First-principles data

## VMnO3 (space group No. 9)
r²SCAN+U results
remark: not an altermagnet
degree of spin polarisation of a current flowing in the best direction: 0.00 %
maximum altermagnetic splitting ΔE_max: 0.00 eV
average altermagnetic (AM) splitting of opposite-spin bands: 0.000 eV

## TiTcO4 (space group I-4m2)
r²SCAN+U results
remark: not an altermagnet
degree of spin polarisation of a current flowing in the best direction: 0.00 %
maximum altermagnetic splitting ΔE_max: 0.00 eV
average altermagnetic (AM) splitting of opposite-spin bands: 0.000 eV

## OsNiO4 (space group No. 109)
r²SCAN+U results
remark: not an altermagnet
degree of spin polarisation of a current flowing in the best direction: 0.00 %
maximum altermagnetic splitting ΔE_max: 0.00 eV
average altermagnetic (AM) splitting of opposite-spin bands: 0.000 eV